Computed values

Formula	Symmetry	System	Functional	Remark	Result
Ca2MgNi2	Immm	-	DFT (LDA)	-	density of states within about 0.2 eV of the Fermi energy 0.488 states/eV per atom
Al3As2Sb	P3m1	-	DFT (LDA)	-	elastic stiffness coefficient c13 36.38 GPa; elastic stiffness coefficient c33 133.4 GPa; elastic stiffness coefficient c44 32.00 GPa; polycrystalline Poisson's ratio ν (Hill average) 0.271; estimated Vickers hardness (empirical correlation) 5.524 GPa; polycrystalline longitudinal elastic wave velocity vl 5.386 km s⁻¹
ScI3	R-3	-3% biaxial strain in the (0001) plane	DFT (LDA)	-	V/N 33 Å^3/atom
Fe9Ge	C2/m	-	PET-OMat-S (machine-learned potential)	without LO-TO splitting	highest Γ-point phonon frequency 298 cm⁻¹